DFT results

* LaScO$_3$ with the ilmenite structure, fully optimized at 0 GPa, R$\bar{3}$ space group: r²SCAN+rVV10 (remark: not checked against measurements; the ilmenite-type cell's phonons weren't tested) mean distance between lanthanum and its coordinating neighbours 2.413 Å, effective coordination number of La 5.6, mean distance between scandium and its coordinating neighbours 2.131 Å, effective coordination number of Sc 5.9
* Mo substituting for Te beside an empty Te site in the other Te sublayer of an unsupported 2H-MoTe$_2$ monolayer: rev-vdW-DF2 (remark: its spin or shape changed in this method; such values missed their lab check) (2-/-) double acceptor level above the valence band 1.36 eV, (2-/-) double acceptor level below the conduction band -0.25 eV, CTL (-1/-2) w.r.t. vacuum -3.72 eV
* monoclinic (P21/c) ZrO$_2$ in which Si takes 12.5% of the metal sites by successively filling neighbouring metal planes normal to the a axis of the polar structure, Zr$_{28}$Si$_4$O$_{64}$ supercell, cell shape and volume relaxed to zero stress: HSE06 hybrid DFT (remark: not checked against measurements) smallest of the three pseudocubic lattice parameters 5.099 Å, length of the middle pseudocubic axis 5.150 Å, largest of the three pseudocubic cell lengths 5.311 Å
* amorphous-phase HfO$_2$, θ(F) = 6.7 nm⁻², ligand transfer F* + Hacac → acac* + HF, which hands acac to a top Hf atom (originally bonded to 5 F and 1 O), surface area of 1.19 nm² per cell: RPBE//r²SCAN+rVV10 (remark: not checked against measurements; one patch of a glass that a learned potential made; the product has a lower form; the surface is metastable, as it has a lower form) overall reaction energy, separated reactants to separated products 0.24 eV, energy change on desorption of the gaseous product 0.19 eV